Computed values

According to DFT-PBEsol, HfPbO4 (I-4m2) has an atomic volume of 15.0 Å3/atom.

At the PET-MAD-S 1.6 (machine-learned potential) level, vanadium aluminum carbide MAX phase (-1% uniaxial strain along [11-20]) shows an atomic volume of 11.8 Å3/atom.

At the DFT-r2SCAN level, monoclinic Bi4S5Te (C2/m, monoclinic) shows an atomic volume of 31.6 Å3/atom.

According to DFT-r2SCAN, NbW (Pmm2) has an atomic volume of 17.2 Å3/atom.

According to DFT-r2SCAN, In2Ga3P3TeSe2 (Pmm2) has an atomic volume of 25.3 Å3/atom.

At the PET-OMAD-S (machine-learned potential) level, rhombohedral GaInN2 (R-3m, rhombohedral) (+1.6% biaxial strain in the (10-10) plane) shows an atomic volume of 11.2 Å3/atom.

At the DFT-PBEsol level, monoclinic SnThTl2S4 (P2/m, monoclinic) shows an atomic volume of 27.0 Å3/atom.

At the DFT (LDA) level, monoclinic AuAgS2 (C2/m, monoclinic) shows an atomic volume of 18.5 Å3/atom.

According to mBEEF, orthorhombic Sn2CdPbTe4 (Pmmm, orthorhombic) has an atomic volume of 31.3 Å3/atom.

At the MS-PBEl level, tetragonal zirconium titanate (I-4m2, tetragonal) shows an atomic volume of 13.1 Å3/atom.

At the DFT-HSE06 level, tetragonal RuRhTa2 (P4/mmm, tetragonal) shows an atomic volume of 15.7 Å3/atom.

According to PET-MAD-S 1.6 (machine-learned potential), hexagonal Nb4TaN5 (P-6m2, hexagonal) has an atomic volume of 10.9 Å3/atom.

According to DFT-PBEsol, ZnCd5S2Te4 (P3m1) has an atomic volume of 29.8 Å3/atom.

At the DFT-r2SCAN level, tetragonal AgCsI2 (P4/nmm, tetragonal) shows an atomic volume of 43.3 Å3/atom.

At the DFT-r2SCAN level, BaSrAl2Ga2O8 (P-3) (+0.5% biaxial strain in the (0001) plane) shows an atomic volume of 14.1 Å3/atom.

At the r2SCAN+rVV10 level, tetragonal Ni2Ag4Ti2B (I4/mmm, tetragonal) shows an atomic volume of 14.6 Å3/atom.